DFT results

Ta(C3H4O3)(OH)4⁻ (aq), distorted octahedral, singlet, ligand bound by 1 alcohol O and 1 carboxyl O; ligand, in any protonation state: L-lactate
functional: B3LYP-D4/C-PCM with no outer waters
length of the Ta–O bond to the ligand's alcohol group: 1.965 angstrom
d(Ta–O_carboxyl): 2.165 angstrom
shortest tantalum–hydroxide bond length: 1.968 angstrom
Ta–OH bond length (max): 1.995 angstrom